HSE06 gives a neutral thallium vacancy (12-fold site) in tetragonal Tl5Te2Br [I4/mcm, No. 140] (32-atom cell, chemical potentials of the pure elements) (remark: doubtful: it includes the strain energy of another functional's geometry) an E_f of 1.06 eV.
SOGGA predicts that tin incorporated on the gallium sublattice (site 4 of 4) in triclinic ordered Ga0.7Al0.3 [P-1, No. 2] (1-in-28 replacement) (remark: doubtful: it includes the strain energy of another functional's geometry) has an energy of substitution of 0.23 eV.
LDA predicts that beryllium incorporated on the magnesium sublattice (site 1 of 2) in orthorhombic Mg3Pb5S8 [Amm2, No. 38] (1-in-6 replacement) (remark: doubtful: it includes the strain energy of another functional's geometry) has an energy of substitution of 1.95 eV.
r2SCAN+D3(BJ) predicts that a sheet of TiBi [P4/nmm] (2 layers) has a mean NN distance of 2.893 Å, a thickness between the outermost atoms of 12.47 Å and an average interlayer distance d of 7.884 Å.
PBEsol predicts that orthorhombic In8PCAs6 [Amm2, No. 38] (far configuration) (remark: doubtful: the reference from which the result counts may be unsound) has a pair interaction energy E_int (negative values indicate attraction) of -0.029 eV.
optB88-vdW predicts that Cu2GaAl3 [P-4m2] (remark: doubtful) has a DOS near EF (about ±0.4 eV) of 0.316 states/eV per atom.
HSE06 predicts that triclinic Cs2KRbIn4O4 [P1, No. 1] has a computed Eg of 1.29 eV.
N12 predicts that a neutral iodine interstitial in monoclinic CsCu2Cl2I [P2_1/m, No. 11] (cell size N_atoms = 24) has a net magnetic moment of the simulation cell (spin only) of 0.999 μ_B and a largest single-site spin moment (m_max) of 0.203 μ_B.